First-principles data

Co3Ir3Ni2Si4 (I-42m) was studied in WC (remark: doubtful: it includes the strain energy of another functional's geometry), where its Ir₃NiSi₂–Co₃NiSi₂ mixing energy (P4̄m2 endmembers as reference) equals 24.84 meV atom⁻¹.